When NaHf₄N₅ [No. 71] is calculated with fully quasi-harmonic phonons in HSE06 (with r2SCAN's k-mesh correction), the mean linear thermal expansivity at T = 300 K from fully quasi-harmonic HSE06 phonons is 7.5 ×10⁻⁶ K⁻¹.
When MgGa2SiN4 [I-42m] (temperature: 300) is calculated with Boltzmann equation in PBEsol, the mean κ_L at 300 K (BTE, PBEsol) is 79.77 W/(m K), the lowest directional κ_L at 300 K from the PBEsol phonon Boltzmann transport equation is 73.60 W/(m K), the ratio of κ_ph in the most conductive direction to that in the least conductive (300 K, Boltzmann equation, PBEsol) is 1.13, the mean relative phonon linewidth at 300 K (BTE, PBEsol) is 0.40 % and the interband tunnelling share of κ_lat at 300 K (Boltzmann equation, PBEsol functional) is 0.17 %.
When the (100) surface plane of Y₁₂Ni₆Zn [No. 204] is calculated with DFT-r2SCAN, the E_vac − E_F is 3.1 eV.
When CaCu₆O₈ [No. 225] is calculated with r2SCAN+U, the atomic volume is 13 A^3/atom.
When SrGa2O(BO3)2 [R-3c] is calculated with Meep, on r2SCAN with the gap of HSE06, the extinction ratio of the wire grid at 193 nm is 1.3 dB and the wire-grid polarizer transmittance at 193 nm is 88 %.
We ran r2SCAN+rVV10 on the (011) surface plane of HoSeF [No. 62] and found that its surface energy γ is 0.7 J/m2.
When BaTiNb4O13 [Cmcm] is calculated with r2SCANh, of the electrons alone, at long wavelengths, the real part of the refractive index is 2.243 and the birefringence is 0.087.
When Ba₃Lu₄O₉ [No. 146] is calculated with Boltzmann equation in r2SCAN, the off-diagonal share of the lattice thermal conductivity at 300 K from r2SCAN Boltzmann transport is 33.68 %, the κ_ph anisotropy (most conductive over least conductive direction) at T = 300 K in r2SCAN is 1.1, the lowest directional κ_L at 300 K (r2SCAN) is 1.48 W/(m K), the mean relative phonon linewidth at 300 K (r2SCAN) is 5.9 % and the r2SCAN BTE lattice thermal conductivity at 300 K, averaged over x, y and z is 1.53 W/(m K).
We ran DFT-r2SCAN on Zr₃Te [No. 82] and found that its density ρ is 7.25 g cm⁻³, its energy relative to competing phases is -20 meV/atom, its energy of cohesion is 5.41 eV atom⁻¹ and its total DOS at the Fermi energy is 0.70 per eV per atom.
When La6WO12 [R-3] is calculated with r2SCANh, the calculated band-gap energy is 4.4 eV.
We ran r2SCAN+rVV10 on the (-115) surface plane of Sr₆Nb₂O₁₁ [No. 1] (remark: may be polar) and found that its surface energy γ is 1.2 J/m2.
When Ag₂Ga₂SeS₃ [No. 5] is calculated with Boltzmann equation in r2SCAN, the relative coherence contribution to the lattice thermal conductivity at 300 K (r2SCAN) is 14.7 %, the ratio of largest to smallest principal lattice thermal conductivity at 300 K from the phonon Boltzmann equation at the r²SCAN level is 1.24, the minimum over directions of the lattice thermal conductivity κ_l at 300 K from r2SCAN Boltzmann transport is 0.70 W/(m K), the mean relative phonon linewidth at 300 K (r2SCAN) is 3.9 % and the r2SCAN BTE lattice thermal conductivity at 300 K, averaged over x, y and z is 0.79 W/(m K).
We ran DFT-r2SCAN on Ho₂IrCu [No. 11] and found that its formation enthalpy is -0.7 eV atom⁻¹.
We ran Slack's formula on r2SCAN's elastic constants on SrAs₂O₆ [No. 193] and found that its Slack-model lattice thermal conductivity κ_L at 300 K is 5.7 W/(m K).
We ran DFT-r2SCAN on PrPdGa [Pnma] and found that its formation enthalpy is -0.9 eV atom⁻¹.
When the (112) surface plane of LaNi₅Ge₂ [No. 71] (no spin) is calculated with DFT-r2SCAN, the surface energy γ is 1.6 J/m2.